Computed values

Li2BaAsP in I4mm by PET-MAD-S 1.6 (machine-learned potential) -> bulk modulus K 43 GPa
KIBr6 in P-1 by PBEsol -> average electron effective mass 0.75 m_0
Zr6PdSe2 (zirconium palladium selenide) in P-62m by r²SCAN -> density of states within about 0.2 eV of the Fermi energy 0.516 states/eV per atom, G_VRH 60.88 GPa, Young's modulus E in the Hill approximation 157.4 GPa, C11 205.5 GPa, C12 85.36 GPa, C13 91.30 GPa
Ti3Ta2AlC2 (titanium tantalum aluminum carbide) in P3m1, on the lattice of Zr3Ta2AlC2 by HSE06 -> density of states within about 0.2 eV of the Fermi energy 0.338 states/eV per atom, spin polarisation near the Fermi level 22.36 %, largest local spin magnetic moment μ_spin 1.187 μB
Pt5PdZn4 in P4/mmm by LDA (remark: doubtful: it includes the strain energy of another functional's geometry) -> formation energy from the elements -0.47 eV/atom
Rb2K2MgBi2 in R-3m by MACE-MPA-0 (machine-learned potential) -> formation energy from the elements -0.28 eV/atom
Hf8Ni4As3P in Cm, +1.5% biaxial strain in the (001) plane by SevenNet-l3i5 (machine-learned potential) -> cell volume per atom 17.2 A^3/atom
Se2S in P1, -1.2% biaxial strain in the (001) plane by TASK (remark: doubtful) -> hole effective mass (harmonic mean over directions) 2.158 m_0
Zn2Hg2SSe3 in P3m1 by Stillinger-Weber (force field) -> C44 21.22 GPa, ν (Hill average) 0.326, longitudinal sound speed in the polycrystalline material 3.814 km s⁻¹, transverse elastic wave velocity in the polycrystal 1.937 km s⁻¹, elastic Debye temperature θD 222.1 K
In4GeSb2Se in I-42m by r²SCAN -> mean nearest-neighbour distance 2.699 Å, a-axis lattice constant 6.372 Å, c-axis length 12.80 Å, mean distance between the indium site and the 4 closest atoms 2.765 Å
Nb3Ru in Cmcm, +3% biaxial strain in the (001) plane by PET-OMAD-S (machine-learned potential) -> ΔE vs. the undeformed cell 22.16 meV per atom, mean biaxial stress (tension positive) 7.075 GPa
La2Zn3Ag5 in C2 by r²SCAN -> theoretical band gap 0.00 eV
Pt2NiCu3 in C2/m by r²SCAN -> a-axis lattice constant 8.595 Å, b lattice parameter 2.676 Å, c-axis length 7.264 Å, ρ 13.92 g/cc, mean nearest-neighbour distance 2.548 Å, angle β between the conventional lattice vectors a and c 114.1 degrees
Sr3C (strontium carbide) in Cmme, at 0.5 GPa by HSE06 -> theoretical band gap 0.00 eV
Pt-Ni-Cu compound Pt4NiCu5 in P4/mmm, +2% biaxial strain in the (001) plane by PBEsol -> net spin moment 0.03 μ_B/atom
Mn-W-Co compound MnWCo3 in Cc by PBEsol -> formation energy from the elements 0.08 eV/atom
Sr2Mn3Sb2O2 in I4/mmm, spins ferromagnetic by PBEsol -> cell volume per atom 17.6 A^3/atom
B4P2NSb in P3m1 by HSE06 -> theoretical band gap 0.00 eV
Ta-Mo-Ag-Cu compound Ta2Mo2AgCu3 in P4mm by PBEsol -> density of states within about 0.2 eV of the Fermi energy 0.800 states/eV per atom
YInN2 in C2/m by SevenNet-l3i5+D3(BJ) (machine-learned potential) -> min. optical phonon freq. at Γ (imag. as negative) 114.4 cm⁻¹
MoSi3C4 in Pmm2, Pmm2 order by HSE06 -> density of states within about 0.4 eV of the Fermi energy 0.162 states/eV per atom
V2RuPt3Si4 in P-4m2, at 15 GPa by PBEsol -> density of states within about 0.2 eV of the Fermi energy 0.581 states/eV per atom, spin polarisation near the Fermi level 58.73 %, largest local spin magnetic moment μ_spin 0.705 μB
Rb2MgIBr3 in Immm, at 6 GPa by G0W0+BSE -> Eb (lowest direct exciton) 0.773 eV, lowest optically allowed excitonic transition energy 6.013 eV, real part of the complex refractive index at 589 nm with excitonic effects 1.871
EuCuSF in P4/nmm, +1% uniaxial strain along [001] by r²SCAN -> net spin moment 1.75 μ_B/atom